DFT results

Formula; Symmetry; System; Functional; Result
K2CuP; Cmcm; temperature: 300; Boltzmann equation in PET-OMAD (on a structure that the potential relaxed and DFT didn't); free path beyond which half of the heat is carried at 300 K by the Boltzmann equation in a learned potential 9.5 nm
tolovkite (IrSbS); No. 198; -; DFT-HSE06; theoretical least direct gap 2.32 eV
Li2CoO2F; R3m; no spin; r²SCAN+U; density 4.18 g/cm³
cubic PtGeS; No. 198; -; DFT-HSE06; formation energy -0.69 eV/atom
monoclinic SnSeS; No. 11; -; DFT-r2SCAN; volume 26.3 Å³/atom
TlTaSe2; P-6m2; -; r²SCAN+rVV10; formation energy -0.76 eV/atom
orthorhombic RbPbCl₃; No. 63; -; r²SCAN+rVV10; "density 4.27 g/cm³; energy above competing phases 21 meV/atom; cohesive energy 3.37 eV/atom"
trigonal Li₂CeP₂; No. 164; temperature: 600, doping: 21; a relaxation time of 10 fs in r²SCAN with spin-orbit coupling; "peak power factor with electrons at 600 K for 10 fs 6.1 μW/(cm K²); peak power factor with holes at 600 K for 10 fs 86.1 μW/(cm K²)"